First-principles data

crystal & symmetry & theory & remark & result \\
\hline
YbPuO4 & R-3m, #166 & r2SCAN meta-GGA & - & E_form -3.34 eV per atom \\
Y2ZrSb3 & I4/mmm & r²SCAN+rVV10 & - & E_form -1.15 eV per atom \\
CoIn & P6/mmm & r2SCAN meta-GGA & - & bare intraband plasma frequency ħω_p 4.57 eV; lowest of the three principal unscreened plasma energies 3.68 eV; lowest bulk plasmon energy 12.17 eV; LSPR quality factor −ε′/ε″ (λ = 633 nm) 0.09; solar energy absorption of an opaque layer 41 %; light transmittance τ_v of a 10 nm layer 25 % \\
C12H20AuN3Se & P-1, #2 & r²SCAN+rVV10 & - & distance to the convex hull 143 meV atom⁻¹; cohesive energy E_c 4.40 eV per atom; crystal density 2.27 g/cm^3; formation energy with SOC -0.074 eV per atom \\
Na2CaNpO4 & P2/m, #10 & r²SCAN+U & - & E_form -2.82 eV per atom \\
Ta3CrGa2C2 & P3m1, #156 & r2SCAN meta-GGA & - & mean atoms-in-molecules (AIM) basin volume for Ta 13.7 Å^3; mean atoms-in-molecules (AIM) basin volume for Cr 10.0 Å^3; mean atoms-in-molecules (AIM) basin volume for Ga 18.4 Å^3; mean atoms-in-molecules (AIM) basin volume for C 10.8 Å^3 \\
ZrTa2Nb3 & P4/mmm & r2SCAN meta-GGA & metallic, and in good metals electrons carry most of the heat & electronic contribution to the thermal conductivity (WF law, PBEsol, 300 K) 18 W/mK; B/G ratio 4.07; speed of sound (longitudinal) 4.38 km s⁻¹; transverse speed of sound 1.88 km s⁻¹; Debye velocity 2.13 km s⁻¹; Debye temperature T_D 238 K; theoretical minimum κ_L 0.64 W/mK \\
C2S & P21/m, #11 & r2SCAN meta-GGA & - & minimum Si–O interatomic distance 1.63 angstrom; minimum Ca–O interatomic distance 2.30 angstrom \\